Calculated properties

Crystal & Symmetry & Case & Theory & Remark & Result \\
\hline
α-cristobalite SiO2(101) with 4.9 single silanols per nm² & - & band of the O-H stretch of hydrogen-bonded OH bonded to Si (the lower in wavenumber of 2 such; 2 modes per cell) at the reacting site after the step Ge-O-H* + HfCl4 → Ge-O-HfCl3* + HCl (earlier: GeCl4 binds at O-H and loses Cl as HCl, then H2O replaces the grafted group's Cl with OH, releasing HCl (three times)), 1.6 nm² cell & DFT (PBEsol) & such values missed their lab check in r2SCAN+rVV10; the product may have lower forms & harmonic freq. (intensity-weighted avg.) 3220 cm^-1 \\
hafnium dioxide & Pca2₁ & vacancy–H complex (v_O–Hᵢ), charge -1, at a 4-fold site of O, C1 symmetry, local vibrational mode: the highest of 3 & r2SCAN meta-GGA & - & mode frequency (harmonic) 1671 cm^-1; harmonic vibrational frequency of the deuterated defect (H → D) 1189 cm^-1 \\
β-Si3N4(0001) with 6.0 NH2 and 6.0 NH per nm² & - & band of the N-H stretch of hydrogen-bonded NH bonded to two Si (the lower in wavenumber of 2 such; one mode per cell) at the reacting site after the step N-H* + SiCl4 → N-SiCl3* + HCl, 1.5 nm² cell & rev-vdW-DF2 & such values missed their lab check in r2SCAN+rVV10; the product may have lower forms & harmonic normal-mode frequency 2862 cm^-1 \\
Si(110) slab with H atoms on the remaining surface sites & - & band of the Si-H stretch of SiH bonded to Ge and two Si (one mode per cell) at the reacting site after the step Br* + H* → HBr(g) (at two bonded surface atoms (Ge-Br and Ge-H)), in-plane cell area of 1.3 nm² & rev-vdW-DF2 & the product may have lower forms & harmonic normal-mode frequency 2048 cm^-1 \\